Computed values

bare W(110), band of the Mo-F stretch of F bonded to Mo (one mode per cell) at the reacting site after the step MoF6 → MoF5* + F*, 1.1 nm² cell by GGA-PBEsol (remark: not checked against measurements; the product may have lower forms) -> per-cell infrared absorption intensity for light polarized normal to the surface 110 km/mol
Mo(110) (clean), band of the symmetric Mo-O stretch of O bonded to C and two Mo (mixed with the skeletal bend at O bonded to C and two Mo; one mode per cell) at the reacting site after the step OMe* → H2C=O* + H* (earlier: OMe is adsorbed alone), A_cell = 1.1 nm² by GGA-PBEsol (remark: not checked against measurements; the product may have lower forms) -> per-cell infrared absorption intensity for light polarized normal to the surface 3.8 km/mol
H-terminated Si(100)-(2×1) (one H per dimer atom), band of the Si-H stretch of SiH bonded to three Si (4 modes per cell) at the reacting site after the step Si-H* + Ru(EtCp)(dmpd) → Si-Ru(EtCp)* + Hdmpd (dmpd = 2,4-dimethylpentadienyl), A_cell = 1.2 nm² by GGA-PBEsol (remark: not checked against measurements; the product may have lower forms; rough, from few k-points) -> per-cell infrared absorption intensity summed over x and y in the surface plane 110 km/mol
α-quartz SiO2(10-10) with 7.6 vicinal silanols per nm², band of the symmetric Si-C stretch of CH3 bonded to Si (mixed with the symmetric Si-O stretch of O bonded to two Si; one mode per cell) at the reacting site after the step O-H* + SiMe3(NMe2) → O-SiMe3* + HNMe2, A_cell = 1.3 nm² by r²SCAN+rVV10 (remark: not checked against measurements; the product may have lower forms; less sure, as it couples to atoms that were held) -> per-cell infrared absorption intensity for light polarized normal to the surface 3.6 km/mol
InGaZnO4 (amorphous, surface OH: 6.9 nm⁻²), band of the O-H stretch of hydrogen-bonded OH bonded to Ga and In (one mode per cell) at the reacting site after the step O-SiH2(NEt2)* + H2O → O-SiH2(OH)* + HNEt2 (earlier: SiH2(NEt2)2 binds at O-H and loses NEt2 as HNEt2), A_cell = 1.2 nm² by r²SCAN+rVV10 (remark: not checked against measurements; one small patch, and a learned potential made the glass; the product may have lower forms) -> per-cell infrared absorption intensity for light polarized normal to the surface 14 km/mol
HfO2 (amorphous, surface OH: 6.7 nm⁻²), band of the symmetric Hf-O stretch of O bonded to two Hf (one mode per cell) at the reacting site after the step O-H* + O-HfCl3* → (O)2HfCl2* + HCl (earlier: HfCl4 binds at O-H and loses Cl as HCl), A_cell = 1.2 nm² by GGA-PBEsol (remark: not checked against measurements; one small patch, and a learned potential made the glass; the product may have lower forms) -> per-cell infrared absorption intensity for light polarized normal to the surface 0.6 km/mol
hydroxylated α-Al2O3(0001), with 15.3 bridging OH per nm², band of the rock of CH3 bonded to Al (mixed with the antisymmetric Al-O stretch of O bonded to three Al; bend of OH bonded to two Al; the highest in wavenumber of 3 such; one mode per cell) at the reacting site after the step O-SiMe3* + Al2Me6 → O-Al2Me5* + SiMe4 (earlier: SiMe3(NMe2) binds at O-H and loses NMe2 as HNMe2), 1.4 nm² cell by GGA-PBEsol (remark: not checked against measurements; the product may have lower forms) -> per-cell infrared absorption intensity for light polarized normal to the surface 89 km/mol
hydroxylated wurtzite ZnO(0001), with 5.6 bridging OH per nm², band of the O-H stretch of hydrogen-bonded OH bonded to Hf and Zn (one mode per cell) at the reacting site after the step O-H* + HfCl4 → O-HfCl3* + HCl, 1.1 nm² cell by r²SCAN+rVV10 (remark: not checked against measurements; the slab has an unscreened polarization field; the product may have lower forms) -> per-cell infrared absorption intensity for light polarized normal to the surface 20 km/mol
p(2×2) buckled-dimer reconstruction of clean Ge(100), band of the rock of CH2 bonded to C and N (mixed with the rock of CH3 bonded to C; the lower in wavenumber of 2 such; 4 modes per cell) at the reacting site after the step Hf(NEtMe)4 → Hf(NEtMe)3* + NEtMe*, A_cell = 1.3 nm² by GGA-PBEsol (remark: not checked against measurements; another conformer than in r2SCAN+rVV10; the product may have lower forms; rough, from few k-points) -> per-cell infrared absorption intensity summed over x and y in the surface plane 21 km/mol
NH2/NH-terminated β-Si3N4(0001) (6.0 NH2 nm⁻², 6.0 NH nm⁻²), band of the antisymmetric N-H stretch of hydrogen-bonded NH2 bonded to Si (one mode per cell) at the reacting site after the step Ru(chd)(CO)3 → Ru(chd)(CO)2* + CO (chd = 1,3-cyclohexadiene), A_cell = 1.5 nm² by rev-vdW-DF2 (remark: not checked against measurements; the product may have lower forms) -> per-cell infrared absorption intensity for light polarized normal to the surface 32 km/mol
4H-SiC(0001) passivated with one OH group per surface silicon, band of the O-H stretch of hydrogen-bonded OH bonded to Si (the 3rd highest in wavenumber of 3 such; one mode per cell) at the reacting site after the step O-H* + Hf(NMe2)4 → O-Hf(NMe2)3* + HNMe2, A_cell = 1.0 nm² by r²SCAN+rVV10 (remark: not checked against measurements; an idealized termination; the product may have lower forms) -> per-cell infrared absorption intensity for light polarized normal to the surface 640 km/mol
Ir(111) (clean), band of the antisymmetric C-H stretch of CH3 bonded to Si (6 modes per cell) at the reacting site before the step Cl* + SiMe3* → SiMe3Cl (earlier: SiMe3Cl dissociates at its bond to Cl), A_cell = 1.0 nm² by r²SCAN+rVV10 (remark: not checked against measurements) -> per-cell infrared absorption intensity for light polarized normal to the surface 29 km/mol
Rh(111) (clean), band of the C-C stretch of CH bonded to two C and Ru (the lower in wavenumber of 2 such; one mode per cell) at the reacting site after the step RuCp2 → Ru(C5H5)* + C5H5*, A_cell = 1.0 nm² by r²SCAN+rVV10 (remark: not checked against measurements; the product may have lower forms) -> per-cell infrared absorption intensity for light polarized normal to the surface 5.2 km/mol
hydroxylated MgO(111), bridging OH density 13.1/nm², band of the Hf-O stretch of O bonded to Hf and three Mg (mixed with the Mg-O stretch of O bonded to Hf and three Mg; skeletal bend at Mg bonded to six O; one mode per cell) at the reacting site after the step O-H* + HfCl4 → O-HfCl3* + HCl, A_cell = 0.9 nm² by GGA-PBEsol (remark: not checked against measurements; the product may have lower forms; rough, from few k-points) -> per-cell infrared absorption intensity summed over x and y in the surface plane 450 km/mol
Cu(111) (clean), band of the C-O stretch of CO bonded to three Cu (one mode per cell) at the reacting site after the step Mo(CO)6 → Mo(CO)5* + CO*, A_cell = 0.9 nm² by rev-vdW-DF2 (remark: not checked against measurements; the product may have lower forms) -> per-cell infrared absorption intensity for light polarized normal to the surface 25 km/mol
(0001)-oriented hexagonal La2O3 with a hydroxylated surface (OH coverage: 10.0 nm⁻²), band of the O-H stretch of OH bonded to Hf and La (one mode per cell) at the reacting site after the step O-H* + O-HfCl3* → (O)2HfCl2* + HCl (earlier: HfCl4 binds at O-H and loses Cl as HCl), A_cell = 1.2 nm² by GGA-PBEsol (remark: not checked against measurements; one of several forms of this termination; the product may have lower forms) -> per-cell infrared absorption intensity for light polarized normal to the surface 13 km/mol
AlN(10-10), with one OH on each top Al and one H on each top N, band of the C-H stretch of CH3 bonded to N (the highest in wavenumber of 3 such; one mode per cell) at the reacting site after the step O-H* + Hf(NMe2)4 → O-Hf(NMe2)3* + HNMe2, 0.9 nm² cell by GGA-PBEsol (remark: not checked against measurements; the product may have lower forms; rough, from few k-points) -> per-cell infrared absorption intensity summed over x and y in the surface plane 42 km/mol
mixed adlayer of H2S, SH and H on sphalerite-structure ZnS(110), formed by adsorbing one molecule per top-layer Zn and dissociating a third of the molecules, band of the S-H stretch of weakly hydrogen-bonded SH bonded to three Zn (one mode per cell) at the reacting site after the step S-H* + HfCl4 → S-HfCl3* + HCl, A_cell = 1.2 nm² by GGA-PBEsol (remark: not checked against measurements; the product may have lower forms) -> per-cell infrared absorption intensity for light polarized normal to the surface 23 km/mol
otherwise clean Si0.25Ge0.75(001)-2×1, band of the Si-H stretch of SiH bonded to two Ge and Si (one mode per cell) at the reacting site before the step Cl* + H* → HCl(g) (at neighbouring atoms of two dimers in one row (Si-Cl and Si-H)), 2.5 nm² cell by r²SCAN+rVV10 (remark: not checked against measurements) -> per-cell infrared absorption intensity for light polarized normal to the surface 12 km/mol
Ru(0001) (clean), band of the symmetric Ru-Si stretch of SiH bonded to three Ru (one mode per cell) at the reacting site before the step SiH2* → SiH* + H* (earlier: SiH4 dissociates at its bond to H, then the fragment gives H to the face), A_cell = 1.0 nm² by r²SCAN+rVV10 (remark: not checked against measurements; one H had left the Si atom beforehand, which the equation doesn't show) -> per-cell infrared absorption intensity for light polarized normal to the surface 2.8 km/mol
bixbyite In2O3(111) hydroxylated to 3.4 bridging OH groups per nm², band of the rock of CH3 bonded to Si (mixed with the antisymmetric Si-C stretch of CH3 bonded to Si; the 3rd highest in wavenumber of 3 such; 2 modes per cell) at the reacting site after the step O-H* + SiMe3(NMe2) → O-SiMe3* + HNMe2, A_cell = 1.8 nm² by GGA-PBEsol (remark: not checked against measurements; the product may have lower forms) -> per-cell infrared absorption intensity for light polarized normal to the surface 0.1 km/mol
Co(0001) (clean), band of the C-C stretch of CH bonded to two C (mixed with the bend of CH bonded to two C and Co; the 4th highest in wavenumber of 4 such; one mode per cell) at the reacting site after the step aniline → NHPh* + H* (aniline dissociates at a bond to H), A_cell = 0.8 nm² by rev-vdW-DF2 (remark: not checked against measurements; the product may have lower forms) -> per-cell infrared absorption intensity for light polarized normal to the surface 1.5 km/mol